Simulation summary

DFT-PBE gives a two-dimensional crystal of NbSSe in P3m1, trigonal (2 layers) a density of states within about 0.2 eV of the Fermi level of 0.620 states/eV per atom.

DFT-PBE predicts that a (100)-oriented MnP-type NiSi surface in Pnma, orthorhombic (7.8 Å film) has a density of states within about 0.2 eV of the Fermi level of 0.557 states/eV per atom.

DFT-PBE predicts that a (010) film of PtZnGa8 (about 12 Å thick (on the ordered crystal's own axes), with Ge for the outermost Ga) has a density of states within about 0.2 eV of the Fermi level of 0.429 states/eV per atom.

PW91 predicts that the (100) surface of ZrPtSi2 in Pmn21 (6.1 Å film) has a density of states within about 0.2 eV of the Fermi level of 0.507 states/eV per atom.

WC predicts that CuTi2 in I4/mmm, tetragonal has a density of states within about 0.2 eV of the Fermi level of 0.621 states/eV per atom and a mean Fermi velocity of 3.174 10⁵ m/s.

r²SCAN+rVV10 gives a two-dimensional crystal of STaTe in R3m, rhombohedral (2 layers) a density of states within about 0.2 eV of the Fermi level of 0.896 states/eV per atom.

optB88-vdW gives a (110)-oriented Ni3Sn4 surface in C2/m, monoclinic (11.6 Å film) a density of states within about 0.2 eV of the Fermi level of 0.645 states/eV per atom.

DFT-PBEsol predicts that a (10-11)-oriented ε-OTi surface (7.1 Å film) has a density of states within about 0.2 eV of the Fermi level of 0.545 states/eV per atom.

DFT-PBEsol gives the (100) surface of MnP-type PdSi in Pnma (8.3 Å film) a density of states within about 0.2 eV of the Fermi level of 0.388 states/eV per atom.

DFT-PBEsol predicts that a (110)-oriented CoFeNbSi surface in F-43m, cubic (4.1 Å film) has a density of states within about 0.2 eV of the Fermi level of 0.911 states/eV per atom and a largest spin moment on one atom of 0.000 μB.

DFT-PBEsol predicts that a (100)-oriented O4RuV surface in Cmmm, orthorhombic (13.0 Å film) has a density of states within about 0.2 eV of the Fermi level of 0.565 states/eV per atom.

DFT (LDA) predicts that a (010)-oriented AlTa surface in Cmmm, orthorhombic (10.5 Å film) has a density of states within about 0.2 eV of the Fermi level of 0.609 states/eV per atom.

DFT (LDA) predicts that ReSTe in P63mc has a density of states within about 0.2 eV of the Fermi level of 0.769 states/eV per atom.

DFT (r2SCAN) gives Ge2Si2TiW in F222, orthorhombic a density of states within about 0.2 eV of the Fermi level of 0.346 states/eV per atom.

DFT-PBEsol predicts that a (100)-oriented Ge2W surface in I4/mmm, tetragonal (5.0 Å film) has a density of states within about 0.2 eV of the Fermi level of 0.495 states/eV per atom.

DFT-PBEsol gives a (001) thin film of Ge2Ti (about 11 Å thick) a density of states within about 0.2 eV of the Fermi level of 0.714 states/eV per atom.

DFT (r2SCAN) gives the (100) surface of ThRu2Ge2 in I4/mmm (4.2 Å film) a density of states within about 0.2 eV of the Fermi level of 0.741 states/eV per atom.

DFT-PBEsol gives CaSb2Zn2 in P-3m1, trigonal (remark: doubtful) a density of states within about 0.2 eV of the Fermi level of 0.045 states/eV per atom.

DFT (r2SCAN) gives a (010)-oriented LiNb2O5 surface in Pmmn, orthorhombic (6.1 Å film) (remark: doubtful) a density of states within about 0.2 eV of the Fermi level of 0.175 states/eV per atom.

DFT (LDA) gives a (11-20) thin film of AlCu (about 8 Å thick, with Sn for the outermost Al) (remark: doubtful) a density of states within about 0.2 eV of the Fermi level of 0.342 states/eV per atom.

DFT (LDA) predicts that a (110)-oriented CeTe surface in Pm-3m, cubic (8.0 Å film) has a density of states within about 0.2 eV of the Fermi level of 4.309 states/eV per atom, a spin polarisation near the Fermi level of 78.78 % and a largest spin moment on one atom of 1.106 μB.

DFT-PBEsol gives a (100)-oriented Al2GeLu2Si surface in Imm2, orthorhombic (7.9 Å film) a density of states within about 0.2 eV of the Fermi level of 0.443 states/eV per atom.

vdW-DF2 predicts that TaMoC2 in Imm2 has a density of states within about 0.2 eV of the Fermi level of 0.590 states/eV per atom and a mean Fermi velocity of 3.334 10⁵ m/s.

WC gives white tin (Sn) a density of states within about 0.2 eV of the Fermi level of 0.453 states/eV per atom and a mean Fermi velocity of 13.14 10⁵ m/s.

DFT-PBEsol gives a (110)-oriented C2Gd surface in I4/mmm, tetragonal (10.4 Å film) (remark: not the ground state) a density of states within about 0.2 eV of the Fermi level of 0.404 states/eV per atom, a spin polarisation near the Fermi level of -31.05 % and a largest spin moment on one atom of 6.748 μB.

revPBE+D3(BJ) gives a sheet of CuSe in P4/nmm (4 layers) a density of states within about 0.2 eV of the Fermi level of 0.678 states/eV per atom.

BLYP predicts that a (100)-oriented Co2NiSi6 surface in Immm, orthorhombic (3.8 Å film) has a density of states within about 0.2 eV of the Fermi level of 0.520 states/eV per atom.

revPBE gives a (111) thin film of CaCd3 (about 13 Å thick, with La for the outermost Ca) (remark: doubtful) a density of states within about 0.2 eV of the Fermi level of 0.691 states/eV per atom.

DFT (LDA) predicts that Sb2Te3 in Immm, orthorhombic has a density of states within about 0.2 eV of the Fermi level of 0.628 states/eV per atom.

DFT-PBE gives a (100)-oriented GePd2Si surface in Pmn21, orthorhombic (6.9 Å film) a density of states within about 0.2 eV of the Fermi level of 0.376 states/eV per atom.

DFT-PBE predicts that a (110)-oriented BiTl surface in F-43m, cubic (7.4 Å film) has a density of states within about 0.2 eV of the Fermi level of 0.204 states/eV per atom.

DFT-PBE predicts that a (100)-oriented BiIn surface in P4/nmm, tetragonal (14.7 Å film) (remark: doubtful) has a density of states within about 0.2 eV of the Fermi level of 0.501 states/eV per atom.